Computed values

We ran r²SCAN on open-framework Si (Si24) (remark: doubtful: it includes the strain energy of another functional's geometry) and found that its structural energy difference relative to the I4̄3m form is 2.04 meV per atom.